## NiTa2O6 in #136
RPBE results
remark: of the electrons alone, at long wavelengths
refr. index: 2.53
optical anisotropy Δn: 0.0825

## scheelite-type NaIO4 in #88
HSEsol results
remark: of the electrons alone, at long wavelengths
refr. index: 1.69
optical anisotropy Δn: 0.0427
expt.: refractive index 1.743 (H0_4, tetragonal, at 589 nm, along c)

## CaCuP2O7 in #14
HSE06+D3 results
remark: of the electrons alone, at long wavelengths
refr. index: 1.69
optical anisotropy Δn: 0.0580

## 6H-perovskite Ba3ZnSb2O9, on the r2SCAN+D4 structure
r²SCAN results
remark: of the electrons alone, at long wavelengths
refr. index: 1.99
optical anisotropy Δn: 0.0313

## wurtzite AlN, on the r2SCAN structure
r2SCAN with independent particles and G0W0's gap, at long wavelengths results
refr. index: 1.94
optical anisotropy Δn: 0.0334
expt.: refractive index 2.1 (infrared)

## alpha-CuN3
r2SCAN+D3 results
remark: of the electrons alone, at long wavelengths
refr. index: 2.50
optical anisotropy Δn: 0.974

## zinc-blende AlAs in #216
r²SCAN results
remark: of the electrons alone, at long wavelengths
refr. index: 2.87
optical anisotropy Δn: 0.000
expt.: refractive index 3.2 (sphalerite, at 540 nm)

## seligmannite (PbCuAsS3), on the r2SCAN+D4 structure
r²SCAN results
remark: of the electrons alone, at long wavelengths
refr. index: 2.93
optical anisotropy Δn: 0.0893

## Ba2TiGe2O8 in #35
HSE results
remark: of the electrons alone, at long wavelengths
refr. index: 1.76
optical anisotropy Δn: 0.0169

## Ca4GdO(BO3)3 in #8
revPBE results
remark: of the electrons alone, at long wavelengths
refr. index: 1.79
optical anisotropy Δn: 0.0360
expt.: size of the birefringence 0.035 (single crystal, at 532 nm)

## wulfenite (PbMoO4) in #88
r2SCANh results
remark: of the electrons alone, at long wavelengths
refr. index: 2.16
optical anisotropy Δn: 0.0792
expt.: refractive index 2.402 (wulfenite, tetragonal, at 671 nm), size of the birefringence 0.121 (wulfenite, at 589 nm)

## MgO in Fm-3m
r2SCAN0 results
remark: of the electrons alone, at long wavelengths
refr. index: 1.68
optical anisotropy Δn: 0.000
expt.: refractive index 1.7366 (at 589 nm, isotropic)

## Gd-211 (BaGd2CuO5)
PBE+D3 results
remark: of the electrons alone, at long wavelengths
refr. index: 2.62
optical anisotropy Δn: 0.506

## Ba3NiTa2O9 in P-3m1, on the r2SCAN+rVV10 structure
HSE results
remark: on the structure from r²SCAN+rVV10, of the electrons alone, at long wavelengths
refr. index: 2.09
optical anisotropy Δn: 0.0138

## celestine (SrSO4)
RPBE results
remark: of the electrons alone, at long wavelengths
refr. index: 1.63
optical anisotropy Δn: 0.00855
expt.: refractive index 1.622 (celestine), size of the birefringence 0.009 (celestine, at 589 nm, gamma minus alpha)

## B1 RbF, on the r2SCAN structure
HSE results
remark: on the structure from r²SCAN, of the electrons alone, at long wavelengths
refr. index: 1.41
optical anisotropy Δn: 0.000
expt.: refractive index 1.398 (cubic, at 589 nm, 298 K)